DFT results

Crystal; Space group; Case; Theory; Remark; Result
2H-aluminium nitride; -; antimony replacing nitrogen (Sb_{N}), spin state with total moment 0 μB for defect charge 0 and 1 μB for defect charge -1; DFT-HSE06; such values missed their lab check; "relaxation energy in charge state 0, from the equilibrium geometry of charge state -1 1.30 eV; Huang–Rhys factor S for relaxation in charge state 0 from the geometry of charge state -1 29; effective harmonic phonon energy of the q = 0 potential energy curve in the 0/-1 configuration coordinate diagram 41 meV; effective harmonic phonon energy of the q = -1 potential energy curve in the 0/-1 configuration coordinate diagram 42 meV; PL FWHM (0 K, hole capture, initial charge -1) 0.61 eV"
diamond cubic elemental silicon; Fd-3m; carbon–platinum complex (C_{i}–Pt_{Si}), overall spin moment 0 μB when the defect charge is 0, 1 μB when it is -1, metastable arrangement when it is -1; DD-r2SCAN; "the same atoms are lower as another defect; the spin is unsure; such values missed their lab check"; "relaxation energy in charge state 0, from the equilibrium geometry of charge state -1 0.06 eV; Huang–Rhys factor S for relaxation in charge state 0 from the geometry of charge state -1 2.5; effective harmonic phonon energy of the q = 0 potential energy curve in the 0/-1 configuration coordinate diagram 22 meV; relaxation energy in charge state -1, from the equilibrium geometry of charge state 0 0.06 eV; Huang–Rhys factor S for relaxation in charge state -1 from the geometry of charge state 0 2.5; effective harmonic phonon energy of the q = -1 potential energy curve in the 0/-1 configuration coordinate diagram 23 meV"